Simulation summary

Calculations on Ga5AlN6 (space group Cm, monoclinic) (-3.6% uniaxial strain along [010], other dimensions held) with DFT (PBE) yield a harmonic mean of the directional hole effective masses of 0.491 m_e, a strain energy per atom of 16.66 meV per atom and a uniaxial stress (tension positive) of -12.97 GPa.
Calculations on NaLiSe (space group F-43m, cubic) (-2.25% biaxial strain in the (001) plane) with GLLB-SC yield a harmonic mean of the directional hole effective masses of 0.881 m_e.
Calculations on ordered Sn0.75Ge0.25O (space group Cm, monoclinic) with rev-vdW-DF2 yield a harmonic mean of the directional hole effective masses of 1.002 m_e.
With DFT-LDA, we obtain for Ga3P2As (space group Cc, monoclinic) (-3% biaxial strain in the (001) plane) a harmonic mean of the directional hole effective masses of 0.175 m_e.
Calculations on HfZrS4 (space group P2/m) with DFT (PBE) yield a harmonic mean of the directional hole effective masses of 0.638 m_e.
Calculations on Ba3ZrTi2O9 (space group P4/mmm, tetragonal) (+3% biaxial strain in the (100) plane) with r2SCAN meta-GGA (remark: doubtful) yield a harmonic mean of the directional hole effective masses of 1.343 m_e.
Calculations on titanium orthosilicate (space group Cmmm, orthorhombic) with DFT (PBE) yield a harmonic mean of the directional hole effective masses of 1.905 m_e, a G_VRH of 144.5 GPa and a VRH Young's modulus of 359.9 GPa.
Calculations on ordered Ge0.5Si0.5S2 (space group I-4, tetragonal) with WC yield a harmonic mean of the directional hole effective masses of 1.107 m_e.
With DFT (PBEsol), we obtain for Sc2BiFeO6 (space group Cm) (remark: doubtful) a harmonic mean of the directional hole effective masses of 1.793 m_e.
Calculations on ordered Sn1.5Ge1.5N4 (space group Pm, monoclinic) (+2.25% biaxial strain in the (001) plane) with DFT (PBEsol) (remark: doubtful) yield a harmonic mean of the directional hole effective masses of 5.872 m_e.
Calculations on ordered Hg0.5Zn0.5S (space group P3m1, trigonal) with r2SCAN meta-GGA yield a harmonic mean of the directional hole effective masses of 0.304 m_e.
Calculations on LiPO2 (space group P3m1, trigonal) with DFT-LDA yield a harmonic mean of the directional hole effective masses of 0.491 m_e.
With r2SCAN meta-GGA, we obtain for Sc2BiAlO6 (space group R3) a harmonic mean of the directional hole effective masses of 4.724 m_e.
Calculations on Ga6AlP2As5 (space group R3m, rhombohedral) (-1% uniaxial strain along [0001]) with DFT (PBEsol) yield a harmonic mean of the directional hole effective masses of 0.140 m_e, a strain energy per atom of 1.019 meV per atom and a uniaxial stress (tension positive) of -1.386 GPa.
With DFT (PBE), we obtain for high quartz (silica) (remark: doubtful) a harmonic mean of the directional hole effective masses of 2.992 m_e.
With GLLB-SC, we obtain for GeSiN2O (space group Cm, monoclinic) (-0.5% biaxial strain in the (001) plane) (remark: doubtful) a harmonic mean of the directional hole effective masses of 3.496 m_e.
With RPBE, we obtain for Ga4Al2P5As (space group Cm, monoclinic) (+1% biaxial strain in the (001) plane) a harmonic mean of the directional hole effective masses of 0.266 m_e, a strain energy per atom of 1.851 meV per atom and a mean in-plane stress σ_∥ (positive = tensile) of 1.367 GPa.
Calculations on GaBP2 (space group P-6m2) with r2SCAN+SOC (remark: doubtful) yield a harmonic mean of the directional hole effective masses of 0.686 m_e.
Calculations on ordered Ga0.5Al0.5Sb (space group Cm, monoclinic) with DFT (PBE) yield a harmonic mean of the directional hole effective masses of 0.145 m_e.
Calculations on barium disulfide (space group C2/c, monoclinic) (+4.5% shear strain between [100] and [010]) with r2SCAN meta-GGA (remark: doubtful) yield a harmonic mean of the directional hole effective masses of 1.499 m_e.
With GLLB-SC, we obtain for cubic SrSnO3 (space group Pm-3m) (remark: doubtful) a harmonic mean of the directional hole effective masses of 1.293 m_e.
Calculations on ordered Sn0.5Ge2.5N4 (space group R-3m, rhombohedral) (-1% uniaxial strain along [1-100]) with DFT (PBE) yield a harmonic mean of the directional hole effective masses of 0.803 m_e, a strain energy per atom of 1.282 meV per atom and a uniaxial stress (tension positive) of -3.612 GPa.
With DFT (PBE), we obtain for niningerite (magnesium sulfide) (+1.5% biaxial strain in the (111) plane) a harmonic mean of the directional hole effective masses of 0.494 m_e.
With r2SCAN meta-GGA, we obtain for manganese metasilicate (space group R3c, rhombohedral) (at 2.5 GPa) (remark: doubtful) a harmonic mean of the directional hole effective masses of 4.807 m_e.